First-principles data

Calculations on a neutral iridium-on-titanium antisite in LaTi2Ir2 (No. 139) (cell size N_atoms = 25) with HSE06 hybrid DFT yield an electronic density of states near the Fermi level (within about 0.4 eV) of 0.650 states/eV per atom. With r2SCAN+SOC, we obtain for L21 FeCo2Ga an electronic density of states near the Fermi level (within about 0.4 eV) of 0.463 states/eV per atom, a largest local magnetic moment (spin contribution) of 2.923 Bohr magnetons and a maximum absolute m_orb over all atomic sites of 0.041 Bohr magnetons.